According to r2SCAN, the tetragonal V$_{7}$Ge(101) surface (space group I4/mmm) (half a layer of Ge termination above V) has a WF of 4.4 eV.
According to r2SCAN, Sb at infinite dilution in C54 titanium disilicide (space group Fddd) (remark: it replaces Si) has a solution energy at the solubility limit of 1.10 eV and a volume change of 9.8 Å³ per solute atom.
According to HSE06, the Zn$_\text{Al}$–H$_\text{i}$ complex in α-alumina has an ε(2+/+) − E$_{v}$ of 0.37 eV, an E$_{c}$ − ε(2+/+) of 7.73 eV, an ε(+/0) − E$_{v}$ of 0.55 eV, an E$_{c}$ − ε(+/0) of 7.56 eV, an ε(0/2-) − E$_{v}$ of 6.03 eV and an E$_{c}$ − ε(0/2-) of 2.07 eV.
At the r²SCAN with HSE06 band edges level, Sc vacancy in Sc3Ga5O12 (space group Ia-3d) shows an unpaired-electron count n$_{unp}$ at a net charge of +3 of 0.00, an unpaired-electron count n$_{unp}$ at a net charge of +1 of 0.00, an unpaired-electron count n$_{unp}$ at a net charge of -1 of 0.00, an unpaired-electron count n$_{unp}$ at a net charge of -2 of 1 and an unpaired-electron count n$_{unp}$ at a net charge of -3 of 0.00.
According to HSE06, the Mg$_\text{In}$–Mg$_\text{In}$ complex in bixbyite indium oxide (space group Ia$\bar{3}$) (remark: the host may rearrange around Mg_In–Mg_In(+1)) has an ε(+/0) − E$_{v}$ of 0.46 eV and an E$_{c}$ − ε(+/0) of 2.14 eV.
According to r²SCAN with HSE06 band edges, Zn$_\text{In}$ in tetragonal ZnIn$_{2}$SnP$_{4}$ (space group I$\bar{4}$2m) has an ε(0/-) − E$_{v}$ of 0.03 eV and an E$_{c}$ − ε(0/-) of 1.42 eV.
At the r²SCAN+rVV10 level, the rhombohedral TlErS$_{2}$(0001) surface (space group R$\bar{3}$m) (half a layer of Tl termination above S) shows an outward shift δz of outer Tl atoms with respect to mid-slab of -0.38 Å.
At the r²SCAN+rVV10 level, rhombohedral Li$_{2}$SeI$_{6}$ (space group R$\bar{3}$) shows a V/N of 33 Å^3/atom.